compound & symmetry & functional & result \\
\hline
tetragonal BCu2GaS4 & I-4, no. 82 & r2SCAN & mh* (ab plane) 1.4 m0; effective mass of holes in the c direction 1.1 m0 \\
trigonal CaO6SnW & P-31c, no. 163 & r2SCAN & mh* (ab plane) 6.2 m0; effective mass of holes in the c direction 3.4 m0 \\
monoclinic GeO5PaRb & C2/c, no. 15 & r2SCAN & hole effective mass at 4° from the c axis 1.1 m0; effective hole mass along a direction tilted 4° from the normal to the b–c plane 11 m0; hole effective mass along b 14 m0 \\
Cu2MgSe2 & R-3m & r2SCAN & mh* (ab plane) 1.0 m0; effective mass of holes in the c direction 0.52 m0 \\
monoclinic C8H4MnO4 & P2/c, no. 13 & r²SCAN+rVV10 & valence-band hole effective mass at an angle of 15° to the reciprocal axis c* 20 m0; mh* (15° from a) 32 m0 \\
orthorhombic Na2O4U & Pccn, no. 56 & r2SCAN & hole effective mass along b 4.0 m0; mh* (∥ a) 4.1 m0; effective mass of holes in the c direction 6.7 m0 \\
orthorhombic KNa2O2Pt & Pnnm, no. 58 & r2SCAN & effective mass of holes in the c direction 4.5 m0; mh* (∥ a) 34 m0 \\
KC4O3SF9 & P-1 & r²SCAN+rVV10 & mh* (∥ a) 7.1 m0; hole effective mass at 3° from the b axis 45 m0 \\
tetragonal F6FeTl2V & I4/mmm, no. 139 & r²SCAN+U & mh* (ab plane) 44 m0 \\
trigonal MgS14Sn2Y6 & P3, no. 143 & r2SCAN & mh* (ab plane) 1.4 m0; effective mass of holes in the c direction 6.5 m0 \\
Hg3GeO4 & P1 & r²SCAN+rVV10 & valence-band hole effective mass at an angle of 8° to the reciprocal axis c* 0.99 m0; hole eff. mass (11° from [110]) 1.2 m0; hole eff. mass (12° from [1−10]) 4.3 m0 \\
orthorhombic InSe2Ta4Te6 & Imm2, no. 44 & r²SCAN+rVV10 & hole effective mass along b 1.9 m0; effective mass of holes in the c direction 3.9 m0; mh* (∥ a) 32 m0 \\